Calculated properties

crystal; system; theory; remark; result
loss of H⁺ from [Ru(H2PO4)2(H2O)4]⁺ to give [Ru(H2PO4)2(OH)(H2O)3] in water; ligand, in any protonation state: phosphate; ωB97M-V/SMD//B3LYP-D4 with no outer waters and a literature proton hydration energy; "this method missed its lab check; the method's mean absolute error on like measurements is 4.1 log units"; "−log K_a at 25 °C -0.5; standard free energy of reaction (ΔG°_r, 25 °C) -2.6 kJ/mol"
reaction [Ce(C2O4)(H2O)7]⁺ ⇌ [Ce(C2O4)(OH)(H2O)4] + 2 H2O + H⁺ in aqueous solution; ligand, in any protonation state: oxalate; ωB97M-V/C-PCM//B3LYP-D4 with no outer waters and a literature proton hydration energy; "the same calculation in ωB97M-V/SMD missed its lab check; a structure keeps a stray imaginary mode"; −log K_a at 25 °C 8.8
loss of H⁺ from [VOF(H2O)4]⁺ to give [VOF(OH)(H2O)3] in water; -; ωB97M-V/SMD//B3LYP-D4 with 12 explicit outer waters; "this method missed its lab check; the method's mean absolute error on like measurements is 1.6 log units; a structure keeps a stray imaginary mode"; "−log K_a at 25 °C 5.8; standard free energy of reaction (ΔG°_r, 25 °C) 32.9 kJ/mol"
the aqueous equilibrium [Mn(SO4)(H2O)5] ⇌ [Mn(SO4)(OH)(H2O)4]⁻ + H⁺; ligand, in any protonation state: sulfate; ωB97M-V/SMD//B3LYP-D4 with no outer waters and a literature proton hydration energy; "this method missed its lab check; the method's mean absolute error on like measurements is 4.1 log units"; "−log K_a at 25 °C 12.5; standard free energy of reaction (ΔG°_r, 25 °C) 71.5 kJ/mol"
aqueous deprotonation step [Ru(C6H4O2)2(H2O)2]⁻ → [Ru(C6H4O2)2(OH)(H2O)]²⁻ + H⁺; ligand, in any protonation state: catecholate; ωB97M-V/C-PCM//B3LYP-D4 with no outer waters and a literature proton hydration energy; the same calculation in ωB97M-V/SMD missed its lab check; −log K_a at 25 °C 12.6
loss of H⁺ and H2O from [Pt(C3H3O4)(H2O)3]⁺ to give [Pt(C3H2O4)(H2O)2] in water; ligand, in any protonation state: malonate; ωB97M-V/SMD//B3LYP-D4 with 12 explicit outer waters plus a DLPNO-CCSD(T) correction found without them; "the same calculation in ωB97M-V/SMD missed its lab check; the method's mean absolute error on like measurements is 1.9 log units"; −log K_a at 25 °C -2.5
aqueous equilibrium [Sr(H3SiO4)(H2O)6]⁺ + H2O ⇌ [Sr(H3SiO4)(OH)(H2O)6] + H⁺; ligand, in any protonation state: silicate; PBE0-D3(BJ)/SMD//B3LYP-D4 with no outer waters and a literature proton hydration energy; "the same calculation in ωB97M-V/SMD missed its lab check; the method's mean absolute error on like measurements is 4.1 log units"; −log K_a at 25 °C 16.3
formation of [Sn(C6H5O7)(H2O)]⁻ from aqueous [Sn(C6H6O7)(H2O)2] with release of H2O and H⁺; ligand, in any protonation state: citrate; ωB97M-V/SMD//B3LYP-D4 with 12 explicit outer waters; "this method missed its lab check; the method's mean absolute error on like measurements is 1.6 log units"; "−log K_a at 25 °C 2.8; standard free energy of reaction (ΔG°_r, 25 °C) 16.2 kJ/mol"
loss of H⁺ and H2O from [Ba(C2H4NO2)(H2O)8]⁺ to give [Ba(C2H4NO2)(OH)(H2O)6] in water; ligand, in any protonation state: glycinate; ωB97M-V/C-PCM//B3LYP-D4 with no outer waters and a literature proton hydration energy; the same calculation in ωB97M-V/SMD missed its lab check; −log K_a at 25 °C 17.4
aqueous deprotonation step [Cu(C10H13N2O8)]⁻ → [Cu(C10H12N2O8)]²⁻ + H⁺; ligand, in any protonation state: ethylenediaminetetraacetate; ωB97M-V/SMD//B3LYP-D4 with 12 explicit outer waters; "this method missed its lab check; the method's mean absolute error on like measurements is 1.6 log units"; "−log K_a at 25 °C 5.1; standard free energy of reaction (ΔG°_r, 25 °C) 29.2 kJ/mol"
the aqueous equilibrium [Ca(C2HO4)(H2O)6]⁺ ⇌ [Ca(C2O4)(H2O)6] + H⁺; ligand, in any protonation state: oxalate; ωB97M-V/SMD//B3LYP-D4 with no outer waters and a literature proton hydration energy; "this method missed its lab check; the method's mean absolute error on like measurements is 4.1 log units"; "−log K_a at 25 °C 2.2; standard free energy of reaction (ΔG°_r, 25 °C) 12.8 kJ/mol"
loss of H⁺ and H2O from [Pt(C2HO4)(H2O)3]⁺ to give [Pt(C2O4)(H2O)2] in water; ligand, in any protonation state: oxalate; PBE0-D3(BJ)/SMD//B3LYP-D4 with no outer waters and a literature proton hydration energy; "the same calculation in ωB97M-V/SMD missed its lab check; the method's mean absolute error on like measurements is 4.1 log units"; −log K_a at 25 °C -6.4